Computed values

r2SCAN+rVV10 predicts that polar orthorhombic (Pca21) ZrO2 with Te on 3.12% of the cation sites (stress-free, one quasi-random Zr31TeO64 cell, uniform polarization reversal through the tetragonal structure) has an average volume per cation in the transition-state structure of 34.14 Å3 and a calculated band gap (at the transition state) of 3.7 eV.

DFT-HSE06 gives oxygen vacancy with 2 incorporated hydrogen atoms near the interface of monoclinic HfO2(001) on amorphous SiO2 (interface 2, 0.5 Å deep in the monoclinic HfO2) (remark: one site in one model; a metastable level; a nearby site is lower; a lower state of another sort isn't counted; this method missed its lab check) a height of the +2/+1 charge-state transition level above the valence band maximum of monoclinic HfO2 of 4.21 eV.

HSE06 (relaxed in HSE06) predicts that interstitial H in amorphous Ga-Zn oxide (Ga:Zn = 5:1) (174-atom sample no. 3, Fermi level at the conduction band minimum, against ½H2) (remark: a learned potential made the glass; the activation energy is too high, to judge by measurements) has an E_form,min + E_mig (long-range), charge +1 of 1.16 eV.

ωB97M-V//ωB97X-D3(BJ) predicts that the gas-phase dissociation PMe2⁺ → PMe⁺ + CH3 (remark: not checked against measurements) has a dissociation energy D_0 of 3.86 eV.

rev-vdW-DF2//r2SCAN+rVV10 gives the reaction Hf* + 4 F* + SiCl4(g) → Hf vacancy + HfF3Cl(g) + SiFCl3(g) at a top Hf atom (originally bonded to 6 F) on HfF4(100) (1.52 nm² cell) (remark: r2SCAN+rVV10 missed its lab check on which materials etch) an overall reaction energy, normalised to the number of atoms removed of 2.42 eV.

RPBE on rescaled rev-vdW-DF2 geometries predicts that Ru substituting for one Si atom at a depth of 6.1 Å in Si-terminated CoSi2(111) (remark: the same calculation in rev-vdW-DF2 missed its lab check on pure metals; the thin clean slab is slightly more stable with its upper planes slid) has a Ru_Si defect formation energy with chemical potentials from solid Ru and solid Si of 0.32 eV.

harmonic transition-state theory on RPBE//rev-vdW-DF2 gives the dissociation of adsorbed RhCl(PF3) to adsorbed RhCl and PF3 on the Rh(111) surface with CO preadsorbed at a coverage of 4.0 nm⁻² (supercell area of 1.01 nm²) a base-10 logarithm of the forward reaction rate constant in s⁻¹ at 200 °C of 4.6, a base-10 logarithm of the forward reaction rate constant in s⁻¹ at 300 °C of 6.0, a base-10 logarithm of the forward reaction rate constant in s⁻¹ at 400 °C of 6.9 and a log10 k_b (s⁻¹ per site, unit coverages) at 300 °C of 5.0.

BEEF-vdW on rev-vdW-DF2 geometries gives an ordered monolayer of the carboxylic acid C13H10O2 (R-COOH → RCOO* + H*, R = biphenyl-4-yl, H* on a surface anion) on clean (001) surface of monoclinic WO3 (molecular coverage 3.69 nm⁻², 2 per periodic cell) (remark: this kind of calculation missed its lab check; such changes were mostly too negative; protons moved, so the layer isn't quite the equation's product) a coating-induced vacuum level shift without band bending of -2.29 eV.

DFT-PBEsol gives Sn-doped BaTiO3 perovskite (3 Sn replacing Ti per 8 f.u.) (one fully relaxed SQS supercell, Cm symmetry, a_pc ≤ b_pc ≤ c_pc) (remark: not checked against measurements; the cell is polar, so this may be a frozen ferroelectric's response; includes local shifts around the defects) a formal-charge ionic polarization of 14.0 μC/cm2.

r2SCAN+rVV10 gives the (31-40)-plane 180° domain wall of wz-ZnSe (IDB*, kink density 1 per 3.5 cells, wall displacement via kink migration) (remark: this method missed its lab check) an expansion normal to the domain wall of 9 pm.

r2SCAN with half a core hole gives an O atom (neighbours Zn at 1.88 Å (which has 4 O), Zn at 2.02 Å (5 O), Zn at 2.06 Å (4 O), In at 2.32 Å (4 O); 3.4 Å from the defect) at an O vacancy (charge 0; the missing O was bonded to 1 In and 3 Zn; nearest metals Zn at 1.7 Å, In at 1.9 Å, Zn at 1.9 Å, Zn at 2.2 Å and Zn at 3.0 Å) in amorphous oxide of In and Zn in the atomic ratio 1:3 (remark: such values missed their lab check; a learned potential made the glass; it may ionize in a larger cell) an O K-edge XANES onset shift (same atom, with defect minus without) of -0.05 eV and an O K-edge absorption centroid shift relative to the same atom without the defect of 0.08 eV.

r2SCAN+rVV10 predicts that wurtzite Al0.67Sc0.33N doped with 16.7% La on the cation sites ((0001) film, ε_xx = ε_yy = -3%, single SQS cell (Al24Sc16La8N48)) has an effective coordination number of nitrogen of 3.4 and a mean interatomic distance from N to its bonded neighbors of 1.976 Å.

binary-encounter-Bethe (BEB) theory on Hartree-Fock orbitals with an ωB97M-V threshold gives gaseous SiH3(OCH2CF3) (name: (2,2,2-trifluoroethoxy)silane) (remark: not checked against measurements) a total electron ionization (EI) cross-section maximum of 11.1 Å² and an electron energy E_max at peak ionization cross section of 97 eV.

ωB97M-V//r2SCAN+rVV10 predicts that the reaction Zn* + 2 F* + Sn(acac)2(g) → Zn vacancy + ZnF(acac)(g) + SnF(acac)(g) at a top Zn atom (originally bonded to 5 F) on ZnF2(110) (1.65 nm² cell) (remark: r2SCAN+rVV10 missed its lab check on which materials etch) has an overall reaction energy, normalised to the number of atoms removed of 3.12 eV.

optB88-vdW//rev-vdW-DF2 predicts that Si-terminated Mo5Si3(110) with an adlayer of SiCl (supercell area of 1.01 nm²) (remark: not checked against measurements) has an average formation energy per adsorbate at a coverage of 1.0 nm⁻², relative to gas-phase SiH4, HCl and H2 of -1.44 eV, an average formation energy per adsorbate at a coverage of 2.0 nm⁻², relative to gas-phase SiH4, HCl and H2 of -1.43 eV, an average formation energy per adsorbate at a coverage of 3.0 nm⁻², relative to gas-phase SiH4, HCl and H2 of -1.43 eV, an average formation energy per adsorbate at a coverage of 4.0 nm⁻², relative to gas-phase SiH4, HCl and H2 of -1.38 eV, an average formation energy per adsorbate at a coverage of 6.0 nm⁻², relative to gas-phase SiH4, HCl and H2 of -1.40 eV and an average formation energy per adsorbate at a coverage of 7.0 nm⁻², relative to gas-phase SiH4, HCl and H2 of -1.29 eV.

RPBE ΔSCF on r2SCAN+rVV10 geometries gives an S atom (bonded to H and C, and to Al of the surface) of intact adsorbed EtSH on pristine aluminum (111) substrate (θ = 0.91 nm⁻²) (remark: its lab check passed, but had no case like this) a S 2p3/2 core-level binding energy (CLBE, Fermi-level reference, aligned to one measured peak) of 163.84 eV.